Simulation summary

HISS+SOC predicts that the (100) surface of SrTeF6 in C2/m (8.9 Å film) has an E$_{vac}$ − E$_{VBM}$ of 8.9 eV.
HSE06 predicts that monoclinic I$_5$Na$_4$Rb(110) in C2/m (8.8 Å thin film) has an E$_{vac}$ − E$_{VBM}$ of 6.5 eV.
optB88-vdW gives orthorhombic Cd$_4$HgSeTe$_4$(100) in Imm2 (9.1 Å thin film) an E$_{vac}$ − E$_{VBM}$ of 5.4 eV.
HSE12s predicts that trigonal Al$_3$As$_2$InN$_2$(11$\bar{2}$0) in P3m1 (3.6 Å thin film) (remark: doubtful: this k-mesh is coarse for a metal) has an E$_{vac}$ − E$_{VBM}$ of 6.1 eV.
HSE06 predicts that the (0001) surface of Ag2ZrCl6 in R-3 (5.8 Å film) has an E$_{vac}$ − E$_{VBM}$ of 8.1 eV.
r²SCAN gives rhombohedral BaSeSrTe(11$\bar{2}$0) in R3m (11.6 Å thin film) an E$_{vac}$ − E$_{VBM}$ of 4.1 eV.
LDA gives the (11-20) surface of KCuTe in P63/mmc (8.8 Å film) an E$_{vac}$ − E$_{VBM}$ of 4.2 eV.
PBEsol gives a (100)-oriented film of palladium(IV) fluoride (thickness t ≈ 12 Å) an E$_{vac}$ − E$_{VBM}$ of 8.6 eV.
PBEsol predicts that monoclinic Al$_2$In$_2$PSb$_3$(010) in Cm (8.7 Å thin film) has an E$_{vac}$ − E$_{VBM}$ of 4.9 eV.
PBEsol+D3(BJ) gives the (001) surface of SbP5 in P21/m (5.4 Å film) an E$_{vac}$ − E$_{VBM}$ of 4.8 eV.
LDA gives orthorhombic mercuric selenide(100) in Pmmn (4.3 Å thin film) an E$_{vac}$ − E$_{VBM}$ of 5.6 eV. In experiments on HgSe (F-43m), the ionisation energy is 5.8 eV (photoelectric threshold).
HSE06 gives orthorhombic CsF$_3$Na$_2$(010) in Immm (11.4 Å thin film) an E$_{vac}$ − E$_{VBM}$ of 7.4 eV.
mTASK gives cubic strontium polonide(110) in Fm$\bar{3}$m (11.9 Å thin film) an E$_{vac}$ − E$_{VBM}$ of 3.9 eV.
r2SCAN+D3(BJ) predicts that an ultrathin sheet of monoclinic Se$_3$TeZr$_2$ in Cm (2-layer slab) has an E$_{vac}$ − E$_{VBM}$ of 5.3 eV.
rVV10 gives an ultrathin sheet of monoclinic GeSe$_4$Sn in C2/c (2-layer slab) an E$_{vac}$ − E$_{VBM}$ of 5.9 eV.
r²SCAN gives orthorhombic N$_6$OP$_4$(010) in Pnnm (10.3 Å thin film) an E$_{vac}$ − E$_{VBM}$ of 6.8 eV.
HSE06+D3 predicts that an ultrathin sheet of trigonal Al$_2$Mg$_2$S$_3$Te$_2$ in P$\bar{3}$m1 (1-layer slab) has an E$_{vac}$ − E$_{VBM}$ of 5.8 eV.
TASK predicts that monoclinic AgInSeTe(010) in Cc (8.8 Å thin film) has an E$_{vac}$ − E$_{VBM}$ of 5.5 eV.
HISS+SOC predicts that orthorhombic-II hafnium dioxide(010) (9.9 Å thin film) has an E$_{vac}$ − E$_{VBM}$ of 9.2 eV.
PBEsol+D3(BJ) gives tetragonal gallium(III) arsenide(100) in P4$_2$/mnm (6.9 Å thin film) an E$_{vac}$ − E$_{VBM}$ of 5.1 eV. In the lab, GaAs (F-43m) shows an ionisation energy of 5.4 eV (single crystal, (100) face, 298 K, photoemission yield spectroscopy).
HISS predicts that an ultrathin sheet of hexagonal lead monoxide in P6$_3$mc (1-layer slab) has an E$_{vac}$ − E$_{VBM}$ of 5.6 eV.
LDA predicts that the (010) surface of Sc2Te3 in P21/m (6.1 Å film) has an E$_{vac}$ − E$_{VBM}$ of 5.4 eV.
PBEsol predicts that trigonal AsK$_2$Pb$_2$Sb(11$\bar{2}$0) in P3m1 (6.6 Å thin film) has an E$_{vac}$ − E$_{VBM}$ of 3.4 eV.
HSE06 predicts that tetragonal AgBSe$_2$(110) in I$\bar{4}$2d (10.0 Å thin film) has an E$_{vac}$ − E$_{VBM}$ of 6.0 eV.
HSE06 predicts that trigonal N$_2$TaW(11$\bar{2}$0) in P3m1 (7.5 Å thin film) has an E$_{vac}$ − E$_{VBM}$ of 3.8 eV.
LDA gives an ultrathin sheet of orthorhombic silicon diarsenide (2-layer slab) an E$_{vac}$ − E$_{VBM}$ of 5.2 eV.
r²SCAN gives monoclinic AuCsSeTe$_2$(001) in C2/c (11.4 Å thin film) an E$_{vac}$ − E$_{VBM}$ of 4.9 eV.
HSE06 predicts that the (001) surface of Na3ScF6 in P21/c (12.2 Å film) has an E$_{vac}$ − E$_{VBM}$ of 9.1 eV.
HSE12 gives orthorhombic BiCaIO$_2$(110) in Cmcm (10.5 Å thin film) an E$_{vac}$ − E$_{VBM}$ of 6.2 eV.
HISS gives monoclinic AsGa$_2$In$_2$P$_3$(010) in Cm (4.0 Å thin film) an E$_{vac}$ − E$_{VBM}$ of 6.3 eV.
PBEsol predicts that monoclinic AlGa$_2$P$_2$Sb(010) in Cm (6.0 Å thin film) has an E$_{vac}$ − E$_{VBM}$ of 5.2 eV.
HSE12 predicts that rhombohedral La$_2$O$_6$VZn(11$\bar{2}$0) in R$\bar{3}$ (5.6 Å thin film) (remark: doubtful: this k-mesh is coarse for a metal) has an E$_{vac}$ − E$_{VBM}$ of 5.8 eV.